First-principles data

Task: estimate the r²SCAN result for neutral Zn on the Mg site (Zn_Mg) in Sr-Mg-Pt-Zn compound SrMgPt2Zn in I-4m2 (25-atom cell).
Answer: density of states within about 0.4 eV of the Fermi level 0.332 states/eV per atom

Q: What does PBEsol+U give for NdPdSb2 (neodymium palladium antimonide) in P4/nmm?
A: The density of states within about 0.4 eV of the Fermi level is 1.085 states/eV per atom, the spin polarisation near the Fermi level is 48.43 % and the largest spin moment on one atom is 3.278 μB.

Task: estimate the AM05 result for a neutral H interstitial in La2Ni3AuAs4 in P-4m2 (30-atom cell).
Answer: density of states within about 0.4 eV of the Fermi level 0.434 states/eV per atom

Task: estimate the SOGGA result for substitutional Mn on the Sc site (Mn_Sc) in rock-salt scandium monosulfide in Fm-3m (1 in 16).
Answer: density of states within about 0.4 eV of the Fermi level 0.507 states/eV per atom, spin polarisation near the Fermi level -6.86 %, net spin moment of the cell 3.966 μB and largest spin moment on one atom 3.856 μB

Task: estimate the SG4 result for Zr3Nb2MoN6 in P-6m2.
Answer: density of states within about 0.4 eV of the Fermi level 0.441 states/eV per atom

Task: estimate the LAK result for Hf6NiGa2 in P-62m.
Answer: density of states within about 0.4 eV of the Fermi level 0.830 states/eV per atom

Task: estimate the r2SCAN+D3(BJ)+SOC result for substitutional W on the Ta site (W_Ta) in TaNbInC (tantalum niobium indium carbide) in P-6m2 (1 in 8).
Answer: density of states within about 0.4 eV of the Fermi level 0.398 states/eV per atom

Task: estimate the HSE result for the Ir-Au-Zn compound Ir2AuZn3 in Cmmm.
Answer: density of states within about 0.4 eV of the Fermi level 0.165 states/eV per atom

Task: estimate the AM05 result for a neutral Bi monovacancy (V_Bi) in Ba-Zn-Bi compound BaZn2Bi2 in I4/mmm (25-atom cell).
Answer: density of states within about 0.4 eV of the Fermi level 0.280 states/eV per atom

Q: What does r2SCAN+SOC give for neutral interstitial C (C_i) in Ti-Sn compound Ti8Sn in I4/mmm (27-atom cell)?
A: The density of states within about 0.4 eV of the Fermi level is 1.102 states/eV per atom.

Q: What does DFT-LDA give for substitutional Pb on the In site (Pb_In) (site 2 of 2) in IrIn8O8 (iridium indium oxide) in I4/mmm (1 in 16)?
A: The density of states within about 0.4 eV of the Fermi level is 0.268 states/eV per atom, the net spin moment of the cell is 0.001 μB and the largest spin moment on one atom is 0.000 μB.

Q: What does r²SCAN give for a neutral As monovacancy (V_As) (4-fold site) in Y2Ni4CuAs3 (yttrium nickel copper arsenide) in P-4m2 (30-atom cell) (remark: doubtful: the average over energy may be far from the value at the Fermi level itself, and can even change the other way)?
A: The density of states within about 0.4 eV of the Fermi level is 0.634 states/eV per atom.

Q: What does GGA-PBEsol give for Mo substituting for Mn (site 1 of 2) in Mn3Rh2Se8 in C2/m (1 in 6) (remark: not the ground state; doubtful)?
A: The density of states within about 0.4 eV of the Fermi level is 0.543 states/eV per atom, the spin polarisation near the Fermi level is -3.25 %, the net spin moment of the cell is 14.09 μB and the largest spin moment on one atom is 3.959 μB.

Q: What does GGA-PBEsol give for Au4In3Sn2Sb (gold indium tin antimonide) in P3m1?
A: The density of states within about 0.4 eV of the Fermi level is 0.381 states/eV per atom.

Q: What does GGA-PBEsol give for the Hf-Zr-Ir-Ni compound HfZrIr2Ni2 in Pm?
A: The density of states within about 0.4 eV of the Fermi level is 0.740 states/eV per atom and the energy of mixing from HfIrNi and ZrIrNi in the Cmcm structure is 0.417 meV/atom.

Task: estimate the GGA-PBEsol result for Cl2 Se12 Y21 in P-3 (far pair).
Answer: density of states within about 0.4 eV of the Fermi level 0.720 states/eV per atom and interaction energy of the pair (negative for attraction) 0.000 eV

Task: estimate the r2SCAN+rVV10 result for the Fe-Pt-In compound FePt12In3 in P4/mmm.
Answer: density of states within about 0.4 eV of the Fermi level 0.624 states/eV per atom, spin polarisation near the Fermi level 3.24 % and largest spin moment on one atom 3.638 μB

Task: estimate the HSE12s result for YMnRuC2 (yttrium manganese ruthenium carbide) in I-4m2 (remark: doubtful: it relaxed to a cell whose proportions differ from the given one's by over 8%).
Answer: density of states within about 0.4 eV of the Fermi level 0.249 states/eV per atom, spin polarisation near the Fermi level 18.47 % and largest spin moment on one atom 3.486 μB

Task: estimate the GGA-PBEsol result for Zn substituting for Au (14-fold site) in Ca3ScAu4 in P4/mmm (1 in 16) (remark: doubtful).
Answer: density of states within about 0.4 eV of the Fermi level 0.600 states/eV per atom

Task: estimate the r²SCAN result for substitutional Pt on the Mo site (Pt_Mo) (site 1 of 2) in molybdenum mononitride in P31c (1 in 24).
Answer: density of states within about 0.4 eV of the Fermi level 0.357 states/eV per atom

Q: What does r²SCAN give for the Mg-Y-Cu compound Mg2Y2Cu in C2/c?
A: The density of states within about 0.4 eV of the Fermi level is 0.802 states/eV per atom.

Q: What does v2-sregTM give for Al4 As1 N2 P1 in R3m?
A: The density of states within about 0.4 eV of the Fermi level is 0.088 states/eV per atom.

Task: estimate the N12 result for neutral interstitial C (C_i) in iron carbide in P6_322 (24-atom cell).
Answer: density of states within about 0.4 eV of the Fermi level 0.891 states/eV per atom, spin polarisation near the Fermi level -39.78 %, net spin moment of the cell 32.16 μB and largest spin moment on one atom 1.942 μB

Q: What does HSE12s give for a neutral Mo vacancy (next to 8 Mo) in WMo8 in I4/mmm (27-atom cell) (remark: doubtful)?
A: The density of states within about 0.4 eV of the Fermi level is 0.518 states/eV per atom.